Computed values

Sc2SnO5 (space group Cc, No. 9); r2SCAN+rVV10; theoretical lowest direct bandgap: 4.47 eV
LiBeP (space group P6_3/mmc, No. 194); DFT-r2SCAN; mass per unit volume: 1.84 g/cc; decomposition energy ΔE_d (compound minus competing phases): 31 meV per atom; atomisation energy per atom: 3.56 eV per atom; vs expt.: LiBeP (anti-PbFCl type, P4/nmm): density 1.98 g/cm³
Bi2Sb2TeSe5 (space group P2_1/m, No. 11), scheme: MBD-FI, parts: layers; HSE06+TS (on r2SCAN+rVV10's structures); exfoliation energy from HSE06 with the Tkatchenko–Scheffler correction: 12.8 meV/Å^2
In7Si2 (space group P2_1/c, No. 14); DFT-r2SCAN; atomic volume: 25.8 Å³ per atom